- (101)-oriented alpha-cristobalite SiO2 with a silanol number of 4.9 OH/nm2 (all single silanols), reaction O-H* + GaCl3 → O-GaCl2* + HCl (first ligand exchange), cell area 1.63 nm²: HSE06-D3(BJ)//r²SCAN+rVV10 energy of the slab's lowest unoccupied state relative to the vacuum level after reaction and removal of any gas-phase product -1.96 eV
- hydroxylated monoclinic HfO2(-111), with 2.3 terminal OH and 2.3 bridging OH per nm², band of the bend of OH bonded to two Hf (mixed with the Hf-O stretch of OH bonded to two Hf; the 4th highest in wavenumber of 4 such; one mode per cell) at the reacting site after the step O-H* + O-Hf(OH)3* → (O)2Hf(OH)2* + H2O (earlier: HfCl4 binds at O-H and loses Cl as HCl, then H2O replaces the grafted group's Cl with OH, releasing HCl (three times)), 1.3 nm² cell: rev-vdW-DF2 (remark: such values missed their lab check in r2SCAN+rVV10; the product may have lower forms; less sure, as it couples to atoms that were held) band position (harmonic approximation) 602 cm⁻¹
- H-terminated 4H-SiC(0001) (one H per top Si) with 3.1 H per nm² replaced by I, 0.98 nm² supercell: r²SCAN+rVV10 (remark: on the hexagonally stacked one of this polytype's two terraces; this method missed its lab check on level shifts) E_HOMO of the slab's top half (vs. vacuum level) -6.66 eV, E_CBM − E_vac for the slab's top half -3.60 eV
- hydroxylated α-Al2O3(0001), with 15.3 bridging OH per nm², band of the Mo-F stretch of F bonded to Mo (mixed with the Al-O stretch of OH bonded to two Al; the lower in wavenumber of 2 such; one mode per cell) at the reacting site before the step O-H* + O-MoF5* → (O)2MoF4* + HF (earlier: MoF6 binds at O-H and loses F as HF), 1.4 nm² cell: PBEsol (remark: not checked against measurements; less sure, as it couples to atoms that were held; rough, from few k-points) sum of the two in-plane components of the infrared intensity per cell 58 km/mol
- monoclinic zirconia (space group P21/c), C(O)–Y(Zr) center, O site (3 × Zr, 2.05–2.16 Å), q = +3: r2SCAN (remark: such values missed their lab check) initial-state O 1s BE shift vs. pristine bulk (one atom, 4.3 Å from defect center) 0.79 eV, initial-state O 1s BE shift vs. pristine bulk (one atom, 4.4 Å from defect center) 0.76 eV, initial-state O 1s BE shift vs. pristine bulk (one atom, 5.5 Å from defect center) 0.77 eV
- SiC (polytype 4H, P63mc) with 3.8×10²⁰ cm⁻³ of Sb impurities at 0.781% occupancy of the C sublattice, r2SCAN cell dimensions of the dopant-free crystal, periodic neutral dopants, h site 4-fold coordinated by Si, local point group 3m, spin-orbit effects excluded: TASK on r²SCAN geometries (remark: not checked against measurements; another form is close in energy, and other methods may prefer it) rigid-band Fermi level above the CBM of the pristine host at the same electron density 0.245 eV, N(E_F) of the undoped host with rigid bands filled to the same electron concentration 3e+21 per eV per cm³
- H-terminated Si0.5Ge0.5(100)-(2×1) with one H per dimer atom, etch step (*Si)2(*SiH)Ge(OH) + H2O(g) + H2O(g) → (*Si)2Ge(OH)2 + *SiH2 + H2O(g) (H2O breaking the Ge-Si dimer bond, with a second H2O as the proton's relay), Ge center, neighbors before reaction O (1.81 Å), Si (2.40 Å), Si (2.41 Å) and Si (2.46 Å), scission of the 2.46 Å bond, 1.22 nm² cell: HSE06-D3(BJ)//r²SCAN+rVV10 (remark: r2SCAN+rVV10 missed its lab check on barriers; a lower path may exist; one random arrangement of the alloy; the saddle may be that of another motion) intrinsic activation barrier (referenced to the adsorbed reactants) 1.57 eV, E_TS (relative to separated reactants) 0.67 eV, reverse barrier from the adsorbed products 1.20 eV
- amorphous InGaZnO4 cooled from the melt at 270 K/ps, O atom (bonded to 2 In, 1 Ga and 1 Zn; 3.98 Å from the defect) at an O vacancy holding one H (charge -1; as H on metal; the missing O was bonded to 1 In, 1 Ga and 2 Zn; nearest metals Ga at 1.7 Å, Zn at 1.9 Å, In at 2.1 Å, Zn at 2.2 Å and Zn at 3.4 Å): r2SCAN (remark: not checked against measurements; a learned potential made the glass; metals trap two of the electrons, and in HSE06 such forms are almost never as stable as charge +1; without the cell's charged background, about 0.2 eV higher per unit of positive charge; with the core hole its sign may differ) ΔE_B(O 1s, initial state) with respect to the pristine-film O average 0.09 eV, O 1s binding energy shift without final-state effects, relative to the same atom in the absence of the defect 0.04 eV
- aqueous conversion of [Fe(C2H7O7P2)(H2O)5]⁺ (octahedral, quintet, ligand bound by 1 phosphoryl O, protonated at alcohol O and phosphoryl O ×3) to [Fe(C2H7O7P2)(H2O)4]⁺ (octahedral, quintet, ligand bound by 2 phosphoryl O, protonated at alcohol O and phosphoryl O ×3), balanced by liquid water; ligand, in any protonation state: 1-hydroxyethane-1,1-diphosphonate: ωB97M-V/SMD//B3LYP-D4 with 12 explicit outer waters and a learned potential's vibrations (remark: not checked against measurements; unsure by about 10 kJ/mol) standard-state Gibbs free energy change (25 °C) 11.0 kJ mol⁻¹
- amorphous indium gallium oxide with an atomic In:Ga ratio of 1:1, O atom (neighbours Ga at 1.82 Å (which has 4 O), Ga at 1.84 Å (4 O), In at 2.24 Å (6 O); 1.98 Å from the defect) at an O vacancy (charge +2; the missing O was bonded to 1 In and 2 Ga; nearest metals Ga at 2.2 Å, Ga at 2.3 Å, In at 2.5 Å, Ga at 2.8 Å and Ga at 3.6 Å), broadening = 1 eV, energy calibrated to expt. ZnO peak: LAK with a full core hole on r²SCAN geometries (remark: not checked against measurements; a learned potential made the glass) peak absorption cross section at the oxygen K edge (1st peak out of 2) 1.44 Mb, maximum cross-section σ_max of O K-edge absorption peak 2 of 2 0.63 Mb
- reaction Ir(hfac)(CO)2* → Ir(CO)2* + hfac* on Ir(211) precovered with 7.7 O per nm², 1.82 nm² cell, hfac: hexafluoroacetylacetonate: r²SCAN+rVV10//rev-vdW-DF2 (remark: the same calculation in rev-vdW-DF2 missed its lab check on clean surfaces' barriers) E_a from the adsorbed reactant 1.01 eV, saddle-point energy with respect to the gaseous reactant -1.00 eV
- wurtzite aluminum nitride (space group P63mc), Ge(Al)–N(i) center, charge +1, spin 1/2, about Cs symmetry, nucleus: N with 1 Ge at 1.84 Å and 3 Al at 1.89 to 1.94 Å, 2.82 Å from the atom with the most spin, mean of 2 alike: HSE06 p contribution to the site's PAW-sphere spin magnetisation 0.009 electrons
- diffusion of the pair of substitutional Pd and a vacancy on Ni sites in bulk CsCl-type NiAl: r2SCAN (remark: not checked against measurements) diffusion barrier 2.74 eV
- substitutional N on an O site near the amorphous Al2O3/amorphous InGaZn4O7 interface, 0.0 Å from interface 1 in a-Al2O3, coordinated by 2 Al and 2 Zn: HSE06 (remark: one site in one model; not converged with the cell's size; this method missed its lab check) Fermi level above the amorphous InGaZn4O7 VBM at which charge states +1 and -1 have equal formation energy 1.61 eV, energy from the +1/-1 transition level up to the amorphous InGaZn4O7 CBM 0.86 eV, Fermi level above the amorphous Al2O3 VBM at which charge states +1 and -1 have equal formation energy 1.46 eV, energy from the +1/-1 transition level up to the amorphous Al2O3 CBM 3.98 eV